{"compound": "W(110) (clean surface)", "system": "reaction HfCpCl3 → C5H4Cl3Hf* + H* (by C-H scission; HfCpCl3 = trichloro(cyclopentadienyl)hafnium) at a full inhibitor layer of bis(dimethylamino)dimethylsilane (bound by SiMe2(NMe2)2 → SiC4H12N* + C2H6N*; 1.3 per nm²), 1.48 nm² of surface per supercell", "method": "r2SCAN+rVV10", "remark": "the inhibitors move aside, over an unknown barrier", "reacting C-H distance at the transition state [Å]": 1.38, "reacting H-W distance at the transition state [Å]": 2.37, "reacting C-W distance at the transition state [Å]": 2.36}
{"compound": "polar o-ZrO2 with 6.25% of the cations replaced by Si", "system": "(111) film, -1% biaxial strain, Zr30Si2O64 SQS cell, single domain, axis 1 = long axis, axis 3 ∥ P (fluorite reference)", "method": "PBEsol", "remark": "not checked against measurements", "second-order elastic constant C44 [GPa]": 70, "second-order elastic constant C55 [GPa]": 34, "second-order elastic constant C66 [GPa]": 89}
{"compound": "Ta(OEt)5 adsorbed on hydroxylated α-Al2O3(0001), with 15.3 bridging OH per nm²", "system": "0.73 intact molecules per nm²", "method": "r2SCAN+rVV10", "total Bader charge summed over the adsorbate atoms, net of nuclear charge [e]": -0.04, "vacuum level shift upon adsorption [eV]": -0.12}
{"compound": "(101) surface of α-cristobalite SiO2 with 4.9 Q³ silanols/nm²", "system": "band of the rock of CH3 bonded to O (2 modes per cell) at the reacting site after the step O-H* + Hf(MeCp)2Me(OMe) → O-Hf(MeCp)2(OMe)* + CH4, computational cell 1.6 nm² in area", "method": "rev-vdW-DF2", "remark": "such values missed their lab check in r2SCAN+rVV10; the product may have lower forms", "intensity-weighted harmonic frequency ΣI_iω_i/ΣI_i [cm⁻¹]": 1149}
{"compound": "bare Ru(0001)", "system": "F atom (in F3W; bonded to W) of the adsorbed product of the step WF4* → WF3* + F* (earlier: WF6 dissociates at its bond to F, then the fragment gives F to the face), coverage 0.99 per nm²", "method": "r2SCAN ΔSCF on r2SCAN+rVV10 geometries", "remark": "its lab check passed, but had no case like this; the product may have lower forms", "F 1s BE (vs. EF, one-point calibration to experiment) [eV]": 683.52}
{"compound": "ScPd2Ga", "space_group": "Fm-3m", "system": "r2SCAN structure", "method": "HSE06 + Boltzmann transport with a constant relaxation time", "remark": "the same calculation in r2SCAN missed its lab check on Hall coefficients for a constant mean free path; the lattice has imaginary phonons at 295 K in one or more functionals", "normal Hall coefficient at 295 K (low field, negative for n-type conduction) [×10⁻¹⁰ m³/C]": 0.363}
{"compound": "Cu native-oxide surrogate, Cu2O(100) with 5.6 bridging OH per square nanometer", "system": "reaction Ru(EtCp)2 → Ru(EtCp)* + EtCp* (Ru(EtCp)2 = bis(ethylcyclopentadienyl)ruthenium), 1.43 nm² supercell, gas pressure 10 Pa", "method": "transition-state theory on rev-vdW-DF2//r2SCAN+rVV10", "remark": "this method missed its lab check on sticking probabilities; the saddle may be that of another motion; with estimated vibrations", "log10 k_fwd (k_fwd in s⁻¹, adsorbed reactant) at 250 °C": -18.5}
{"compound": "triclinic HfZrO4", "space_group": "No. 2", "system": "Zr-site W, atomically ordered alloy", "method": "DD-RSH-CAM", "luminescence band width at room temperature for capture of a hole by the defect with charge +1 [eV]": 0.69}
{"compound": "SiH3SiH2 adsorbed on Mo(110) precovered with 1.7 (CH3)3CN per nm²", "system": "1.75 nm² cell", "method": "rev-vdW-DF2", "remark": "this method missed its lab check on clean surfaces; the clean surface's cell may differ in width", "E_ads − E_ads(clean surface), positive if weaker [eV]": -0.14}
{"compound": "Sc-doped wurtzite AlN with Sc on 33.3% of cation sites, confined to alternate (0001) planes", "system": "relaxed lattice, Al32Sc16N48 simulation cell", "method": "PBEsol", "cell parameter a [Å]": 3.256, "lattice parameter c [Å]": 5.053}
{"compound": "amorphous InGaZnO4 surface with an OH density of 6.9 nm⁻²", "system": "reaction [C6H6N]* + HfCl4 → Cl* + [C6H6N]HfCl3 at a full inhibitor layer of aniline (bound by aniline + OH* → C6H6N* + H2O; 4.3 per nm²), less one molecule per cell,, 1.16 nm² supercell, gas pressure 10 Pa", "method": "transition-state theory on r2SCAN+rVV10", "remark": "not checked against measurements; from a constrained structure, not a true saddle; one patch of a glass that a learned potential made; the separated products may be too high; the slab has a lower form; with estimated vibrations", "log10 of the site-normalised net rate (s⁻¹) at 150 °C, parallel reactions not considered": -0.9, "log10 of the site-normalised net rate (s⁻¹) at 250 °C, parallel reactions not considered": 0.7, "log10 of the site-normalised net rate (s⁻¹) at 350 °C, parallel reactions not considered": 1.2}
{"compound": "PH3⁺ + Ga + 2e⁻ fragmentation channel of gas-phase Ga(PH3) under electron ionization", "method": "PBE0-D3(BJ)//ωB97X-D3(BJ)", "remark": "not checked against measurements", "thermochemical threshold Eth(0 K) [eV]": 10.05}
{"compound": "Si2H6* on Rh(111) at an acac precoverage of 1.9 nm⁻²", "system": "1.57 nm² cell, acac: acetylacetonate", "method": "r2SCAN+rVV10//rev-vdW-DF2", "remark": "the same calculation in rev-vdW-DF2 missed its lab check on clean surfaces; an adsorbed state may be short-lived; only a state on top of the layer, and a chemisorbed one may have been missed; it may split as it lands; the slab's lower magnetic state isn't used", "adsorption energy ΔE_ads (exothermic negative) [eV]": -0.30}
{"compound": "4H-SiC(000-1) covered by adsorbed hydrogen", "system": "reaction SiH3(g) + H* → SiH4(g) (abstraction by a radical) at a surface C atom, simulation box cross-sectional area: 0.98 nm2", "method": "r2SCAN+rVV10", "change in outward electric dipole moment per cell on forming the activated complex from the unreacted surface [e Å]": -0.16, "outward dipole moment change Δμ per cell after the reaction step, relative to the surface before it, excluding any gas-phase product [e Å]": -0.05}
{"compound": "gas-phase ion-pair formation e⁻ + MoO2Et → MoO2⁻ + C2H5⁺ + e⁻", "method": "CCSD(T)//ωB97X-D3(BJ)", "remark": "not checked against measurements; some of this molecule's thresholds have a large triples correction", "thermochemical threshold Eth(0 K) [eV]": 9.18}
{"compound": "orthorhombic LuNiGe", "space_group": "No. 62", "system": "DFT-r2SCAN optimised structure, b0 < a0 < c0", "method": "r2SCAN", "mean Fermi velocity vF [×10⁵ m/s]": 4.76}
{"compound": "cubic NiAl", "space_group": "No. 221", "system": "(3 3 -1) face, unreconstructed vicinal with (110) terraces, minimum-energy edge termination in PBEsol with chemical potentials halfway between their limits, least coordinated site 7-coordinate Al, 0.5 extra Al per repeat compared with bulk and terraces", "method": "PBEsol", "remark": "not checked against measurements", "work function Φ [eV]": 4.6}
{"compound": "decomposition of adsorbed Ru(CH3C(O)CC(CH3)O) to an adsorbed Ru atom and adsorbed CH3C(O)CC(CH3)O on the Al-terminated (100) surface of RuAl", "method": "rev-vdW-DF2", "TS Ru···C distance (bond cleavage) [Å]": 2.78, "abs(ν_imag) at the TS, rigid slab [cm⁻¹]": 86, "net Bader charge of the adsorbate at the transition state [e]": -3.67, "ΔZPE‡ (forward) [eV]": -0.02}
{"compound": "H_i close to the Si(111)–SiO2 boundary", "system": "1.2 Å from interface 2 in a-SiO2, bonded to 1 O for q = +1 and to 1 Si for q = -1", "method": "HSE06", "remark": "one site in one model", "net spin magnetic moment in charge state +1 [μ_B]": 0.00, "shortest interatomic distance from the H atom to a bonded neighbour, O, charge state +1 [Å]": 0.973, "IAO charge of the H atom, charge state +1 [e]": 0.44}
{"compound": "CoSi2(112) surface", "system": "fluorite-type, no reconstruction, stepped surface with (111) terraces ending in a full Si-Co-Si layer, edge termination ranked third in stability by PBEsol at the midpoint of the chemical potential range, minimum coordination number 4 (on Co), Si-deficient by 1 atom per period with respect to the crystal and its terraces", "method": "PBEsol", "remark": "not checked against measurements", "work function Φ [eV]": 4.5}
{"compound": "Ga–As bond oxidation in Ga(OH)2(H2O)-AsH2 (GaAs cluster model) by aqueous H2O2", "system": "explicit solvation by 3 extra waters, 1 molar etchant, oxidation in more than one elementary step", "method": "ωB97M-V/C-PCM//B3LYP-D4", "remark": "this method missed its lab check; B3LYP-D4 and ωB97M-V disagree, so the saddle may be misplaced; probably too high, as this functional overestimates saddles with a long O-O bond; the metal has fewer neighbors than in many solids, so may react far more easily than its film; the metal may hold too few waters; ωB97M-V's barriers on metals are below measured ones", "Gibbs free energy barrier at 25 °C (largest rise from the reactants or any preceding minimum) [kJ/mol]": 125.8, "lg(k/s⁻¹) per bond from Eyring theory at 25 °C and c(etchant) = 1 mol/L": -9.3}
{"compound": "gas-phase dissociative ionization e⁻ + Se2 → Se⁺ + Se + 2 e⁻", "system": "parent molecule: diselenium", "method": "r2SCAN-D4//ωB97X-D3(BJ)", "remark": "not checked against measurements", "thermochemical threshold Eth(0 K) [eV]": 13.45}
{"compound": "gas-phase ion-pair formation e⁻ + Rh(C5Me5)(CO) → Rh(C5Me5)⁻ + CO⁺ + e⁻", "method": "r2SCAN-D4//ωB97X-D3(BJ)", "remark": "not checked against measurements; a ground state's spin is unsure", "thermochemical threshold Eth(0 K) [eV]": 15.58}
{"compound": "Ge", "space_group": "Fd-3m", "system": "slip by 1/2[1-10] on (111), in the shuffle set, under 2% tensile biaxial strain in the plane", "method": "r2SCAN", "remark": "not checked against measurements", "unstable stacking-fault energy, relaxed only along the normal [mJ/m²]": 1534, "fractional slip displacement at the energy maximum, relaxed only along the plane normal": 0.5, "peak restoring shear stress from the GSFE curve, normal-only relaxation [GPa]": 12.95}
{"compound": "the gas-phase reaction BH3(CO) → BH3 + CO", "method": "a collision-limit estimate on CCSD(T)//PBE0-D3(BJ)", "remark": "not checked against measurements", "log10 k∞ (s⁻¹), upper bound, 200 °C": 6.8, "log10 k∞ (s⁻¹), upper bound, 300 °C": 8.6, "log10 k∞ (s⁻¹), upper bound, 400 °C": 9.8}
{"compound": "the gas-phase ion-pair formation e⁻ + GaCl(OH) → GaCl⁺ + OH⁻ + e⁻", "method": "CCSD(T)//ωB97X-D3(BJ)", "remark": "not checked against measurements", "thermochemical threshold Eth(0 K) [eV]": 10.22}
{"compound": "an isolated pair of neutral Ne and As atoms", "system": "lowest electronic state found, relative to the separate atoms", "method": "scalar-relativistic LDA", "remark": "not checked against measurements", "interatomic potential at 0.45 Å [eV]": 902.9, "interatomic potential at 0.5 Å [eV]": 665.2, "interatomic potential at 0.6 Å [eV]": 387.5, "interatomic potential at 0.7 Å [eV]": 234.5, "interatomic potential at 0.8 Å [eV]": 139.4, "interatomic potential at 0.9 Å [eV]": 82.72}
{"compound": "process Ti(NH)I2(a) → Ti(HI)NI(a) at the N/Ti-terminated TiN(100) surface", "method": "optB88-vdW//rev-vdW-DF2", "remark": "the same calculation in rev-vdW-DF2 missed its lab check", "activation energy from the adsorbed reactant [eV]": 2.84}
{"compound": "amorphous multicomponent oxide with In, Ga and Zn cations in a mole ratio of 2:2:1", "system": "O atom (bonded to 1 In, 1 Ga and 1 Zn at 1.81 to 2.05 Å), defect-free, melt-quenched sample 3", "method": "LAK on r2SCAN geometries", "remark": "such values missed their lab check; a learned potential made the glass", "¹⁷O quadrupolar coupling constant C_Q [MHz]": 5.65}
{"compound": "Al(N(CH3)2)F2* on Al-terminated γ-TiAl(110)", "method": "detailed balance with unit sticking on rev-vdW-DF2", "remark": "this method missed its lab check on binding energies", "log10(k_des/s⁻¹) at 200 °C": -7.8, "log10(k_des/s⁻¹) at 300 °C": -3.3, "log10(k_des/s⁻¹) at 400 °C": -0.2}
{"compound": "step in which adsorbed CH3CH(CH3)NCHCNC(CH2)CH2 and adsorbed O react to give adsorbed CH3CH(CH2)NCHCNC(CH2)CH2 and adsorbed OH on Ni(111)", "method": "optB88-vdW//rev-vdW-DF2", "remark": "the same calculation in rev-vdW-DF2 missed its lab check", "activation energy Ea (reference: reactants adsorbed separately) [eV]": 1.55}
{"compound": "the gas-phase dissociative ionization e⁻ + Al(OiPr) → Al + OiPr⁺ (rearranged) + 2 e⁻", "method": "r2SCAN-D4//ωB97X-D3(BJ)", "remark": "not checked against measurements", "thermochemical threshold Eth(0 K) [eV]": 10.56}